First-principles data

Q: What does DFT-r2SCAN give for a Mo3Ta4W4(100) slab [C2/m, No. 12] (t_film = 14.3 Å)?
A: The surface energy σ is 3.4 J/m2.